Calculated properties

MgCuZn2O4 (Cm, monoclinic) by MACE-MPA-0 (machine-learned potential) -> minimum optical phonon frequency ω_min at the Γ point (imaginary modes negative) 82.14 cm⁻¹
Au2Cu (P63/mmc) by DFT (PBEsol) -> formation energy from the elements 0.00 eV/atom
Hf2Ta3CrC6 (Cm, monoclinic) by MACE-MPA-0 (machine-learned potential) -> cell volume per atom 11.2 A^3/atom
Ni5Te8 (P-3m1) by DFT (PBE) -> density of states within about 0.4 eV of the Fermi energy 0.606 states/eV per atom
Pd2Ge (P6_3/mmc, hexagonal), under 4.5 GPa by DFT (r2SCAN) -> density of states within about 0.2 eV of the Fermi energy 0.460 states/eV per atom
ordered Si0.5Sn0.5 (I-4m2, tetragonal) by DFT-LDA -> cell volume per atom 20.6 A^3/atom
ScCu2GaO4 (P-3m1) by DFT (r2SCAN) -> theoretical Eg^dir 2.057 eV
Al2CS (R-3m), +0.5% uniaxial strain along [1-100] by DFT (PBE) -> cell volume per atom 12.3 A^3/atom
B2 TiAu by DFT (r2SCAN) -> total magnetic moment per atom 0.55 μB/atom
Cs2O6IBr (Cm), -3% biaxial strain in the (001) plane, other dimensions held by revPBE+D3(BJ) -> strain energy per atom 6.151 meV/atom, average in-plane stress (tensile positive) -1.760 GPa
MgMnOSe (Pm, monoclinic) by DFT (PBE) -> D_calc 4.710 g/cm³, average nearest-neighbor distance ⟨dNN⟩ 2.261 Å, cell parameter a 6.254 Å, lattice parameter b 3.315 Å, c 6.477 Å, lattice parameter β (conventional cell) 113.8 deg
lead(II) sulfide (PbS), 2D form by DFT-LDA -> average in-plane Young's modulus of the sheet 59.31 N/m
barium chloride (BaCl2) (Pnma, orthorhombic), under biaxial strain of -2.25% in the (100) plane by hybrid DFT (HSE06) -> theoretical band-gap energy 6.09 eV
InGaAlSb3 (Pmm2, orthorhombic) by PET-OMat-S (machine-learned potential) -> cell volume per atom 32.2 A^3/atom
SiGe (Pmma), -0.5% biaxial strain in the (001) plane by GFN1-xTB (tight binding) -> cell volume per atom 23.0 A^3/atom
ordered AgBr0.75Cl0.25 (Pm-3m, cubic) by DFT (PBE) -> cell parameter a 5.793 Å, D_calc 6.036 g/cm³, average nearest-neighbor distance ⟨dNN⟩ 2.897 Å